First-principles data

trigonal CoAs<sub>2</sub>O<sub>6</sub> (P-31m) by HSE06 hybrid DFT => mean atomic volume 10 Å³/atom
hexagonal barium chlorophosphate (Ba<sub>5</sub>(PO<sub>4</sub>)<sub>3</sub>Cl) (P6<sub>3</sub>/m), (0001) slab by r2SCAN meta-GGA (remark: may be polar) => E<sub>surf</sub> 1.0 J m-2
orthorhombic potassium metatitanate (K<sub>2</sub>TiO<sub>3</sub>) (Cmcm), (100) slab by r2SCAN+rVV10 => E<sub>surf</sub> 0.7 J m-2
pyrochlore Lu2V2O7 (Fd-3m), (331) surface by r2SCAN meta-GGA => E<sub>surf</sub> 1.1 J m-2
(11-20)-oriented rhombohedral Mn<sub>2</sub>Ru<sub>4</sub>GaGe surface (R-3m) by r2SCAN meta-GGA => r2SCAN molecular adsorption energy of H<sub>2</sub>O -0.56 eV
orthorhombic Cs<sub>2</sub>HfO<sub>3</sub> (Cmc2<sub>1</sub>) by r2SCAN meta-GGA => E<sub>ST</sub>(h⁺) 0.53 eV, self-trapped hole (STH) level above E<sub>v</sub> 1.27 eV, STH level depth on oxygen 1.27 eV
rhombohedral LuScO<sub>2</sub> (R-3m) by r2SCAN+rVV10 => magnetic moment per atom 0.0 Bohr magnetons per atom
Al4CO4 (Cmc21) by r2SCAN meta-GGA => B<sub>0</sub> 138 GPa